First-principles data

At the PBEsol level, Sr2AsVO6 (space group P4/mmm) (on the lattice of Sr2SbVO6) shows a magnetic moment of 0.06 μB/atom.
According to LDA (VWN), CsCl-type MnAu has a magnetic moment of 0.00 μB/atom.
At the PBEsol level, Co6PtNi (space group P-6m2) shows a magnetic moment of 1.36 μB/atom.
According to r²SCAN, Ca3CrN3 (space group P6_3/m) (at 5 GPa) has a magnetic moment of 0.14 μB/atom.
According to PBE+U, CaNiSi2O6 (space group C2/c) (+2% uniaxial strain along [001]) has a magnetic moment of 0.20 μB/atom.
At the PBE level, Sc2Fe3Si (space group P6_3/mmc) shows a magnetic moment of 0.00 μB/atom.
At the PBE level, CoPtAl2 (space group Fm-3m) (on the lattice of CoNiAl2) shows a magnetic moment of 0.24 μB/atom.
According to PBE, NbCr2Ru3B3 (space group Pmma) has a magnetic moment of 0.05 μB/atom.
According to HSE06, MnO (space group R-3m) has a magnetic moment of 0.00 μB/atom.
According to LDA+U, CdCl2-type CoCl2 (+1.6% uniaxial strain along [11-20], other dimensions held) has a magnetic moment of 1.00 μB/atom.
At the PBE level, Mn2AsCl (space group P4mm) (+2.4% biaxial strain in the (001) plane) shows a magnetic moment of 0.00 μB/atom.
According to PBEsol+U, TlKMnF4 (space group I4mm) has a magnetic moment of 0.71 μB/atom.